{"compound": "NbScSr₂O₆", "space_group": "P2₁/c, monoclinic", "system": "(010)-oriented surface, 8.5 Å slab", "method": "r²SCAN", "E_surf [J/m^2]": 1.33}